- diffusion of the Si vacancy along the Σ3 (112)[1-10] symmetric tilt grain boundary in fluorite CoSi2: GGA-PBEsol (remark: not checked against measurements) segregation energy from the same defect in bulk CoSi2 (negative if bound) -0.93 eV